DFT results

We ran HSE06 on YMg3N3 [P-31m, #162] and found that its computed band-gap energy is 2.78 eV.
We ran r2SCAN on CaCoRuSi2 [I-4m2, #119] and found that its shear modulus is 76 GPa and its E-modulus is 189 GPa.